| compound | symmetry | case | method | volume [Å3/atom] |
|---|---|---|---|---|
| Zr35N40S | P1 | no spin | r2SCAN | 12.6 |